formula; system; functional; remark; result
pristine (0001) facet of α-phase Al2O3; "surface Al atom (bonded to 3 O, and to C of the adsorbate; 0.4 Å above the adsorbate-free surface's top heavy atom; one of 2 alike) beside intact adsorbed AlMe2(OiPr), 0.73 nm⁻² coverage"; r2SCAN on r2SCAN+rVV10 geometries; at best metastable, as a reacted form is lower; "ground-state QTAIM charge of Al 2.46 e; final-state partial charge on Al from Bader analysis, including the charge of the core hole 2.84 e; range (max − min) of Al 2p3/2 shifts over like atoms in the initial-state approximation 0.06 eV"
Mo(110)/a-Al2O3/Mo(110) stack with 6.2 extra O atoms per nm²; "Al atom (bonded to 4 O at 1.77 to 1.79 Å; 3.2 Å into the amorphous Al2O3 from the electrode's outer plane) in a stack"; r2SCAN meta-GGA; "one small model of the interface; the stack has a lower, rebuilt form"; "ground-state QTAIM charge of Al 2.58 e; electron gain on the core-hole atom in bands within about 1 eV of the Fermi level 0.02"